DFT results

Within HISS, interstitial H near the interface of SiO2 on relaxed Si0.25Ge0.75(001) (located 1.0 Å inside the amorphous SiO₂ layer from interface 2, coordinated by 1 Ge + 1 Si at charge +1 and by 1 Si at charge -1) (remark: one site in one model; shallow levels aren't counted; its depth differs with its charge) is found to have a stable defect charge at EF − EV = 0, with EV that of Si₀.₂₅Ge₀.₇₅ of 1 e and a lowest-energy charge state with the Fermi level at the Si₀.₂₅Ge₀.₇₅ CBM of -1 e.